Compound  Case  Method  Result
isolated He⁰–Ni⁰ atom pair  lowest electronic state found, positive if the Ni end is positive  scalar-relativistic r2SCAN  dipole moment at R = 0.05 Å 0.69 D; dipole moment at R = 0.07 Å 0.89 D; dipole moment at R = 0.1 Å 1.03 D; dipole moment at R = 0.125 Å 1.09 D; dipole moment at R = 0.15 Å 1.15 D; dipole moment at R = 0.2 Å 1.26 D
an isolated pair of neutral H and Rb atoms  lowest electronic state found, positive if the Rb end is positive  scalar-relativistic r2SCAN  dipole moment at R = 2 Å 6.53 D
isolated Mn⁰–Zn⁰ atom pair  lowest electronic state found, positive if the Zn end is positive  scalar-relativistic r2SCAN  dipole moment at R = 0.6 Å -0.27 D; dipole moment at R = 0.7 Å -0.39 D; dipole moment at R = 0.8 Å -0.70 D; dipole moment at R = 0.9 Å -0.72 D; dipole moment at R = 1 Å -4.51 D; dipole moment at R = 1.1 Å -4.01 D
gaseous CH3I  -  PBE0-D3(BJ)  dipole moment of the molecule, μ 1.72 D; HOMO level -7.31 eV; calculated frontier orbital energy gap 6.37 eV; zero-point energy (ZPE) 96.2 kJ mol⁻¹; standard molar entropy at 298 K 253 J/(mol K); harmonic IR peak position of the most intense band 1278 cm^-1
gaseous PdCl2(cod)  cod: 1,5-cyclooctadiene  PBE0-D3(BJ)  dipole moment of the molecule, μ 9.24 D; HOMO level -7.20 eV; calculated frontier orbital energy gap 4.67 eV; zero-point energy (ZPE) 490.0 kJ mol⁻¹; standard molar entropy at 298 K 444 J/(mol K); harmonic IR peak position of the most intense band 3084 cm^-1
gaseous Ag(Me-amd)  Me-amd: N,N'-dimethylacetamidinato  PBE0-D3(BJ)  dipole moment of the molecule, μ 1.30 D; HOMO level -5.08 eV; calculated frontier orbital energy gap 3.11 eV; zero-point energy (ZPE) 340.8 kJ mol⁻¹; standard molar entropy at 298 K 410 J/(mol K); harmonic IR peak position of the most intense band 1582 cm^-1
gaseous Hf(OB(OSiH3)2)(CH3O)3  -  ωB97X-D3(BJ)  μ$_{tot}$ 3.54 D
an isolated pair of neutral He and Ti atoms  lowest electronic state found, positive if the Ti end is positive  scalar-relativistic r2SCAN  dipole moment at R = 1.2 Å 0.42 D; dipole moment at R = 1.3 Å 0.03 D; dipole moment at R = 1.4 Å -0.30 D; dipole moment at R = 1.5 Å -0.57 D; dipole moment at R = 1.6 Å -0.76 D; dipole moment at R = 1.8 Å -0.98 D
gaseous Ir(CH2CHCH2)(SiH3)2(CO)2  -  ωB97X-D3(BJ)  μ$_{tot}$ 3.60 D
gaseous BMe2(NC4H8)  NC4H8: pyrrolidino  PBE0-D3(BJ)  dipole moment of the molecule, μ 1.66 D; HOMO level -6.69 eV; calculated frontier orbital energy gap 6.46 eV; zero-point energy (ZPE) 520.0 kJ mol⁻¹; standard molar entropy at 298 K 395 J/(mol K); harmonic IR peak position of the most intense band 1506 cm^-1
gaseous SnH2F  name: fluorodihydridotin  ωB97M-V without VV10//ωB97X-D3(BJ)  μ$_{tot}$ 2.76 D
gaseous MoH(OSiH3)Cp2  -  ωB97X-D3(BJ)  μ$_{tot}$ 4.59 D